First-principles data

AlN2Sc (Pmc2_1, orthorhombic), Al–Sc exchange defect, charge: 0 / r2SCAN meta-GGA / energy to exchange two nearby atoms: -0.07 eV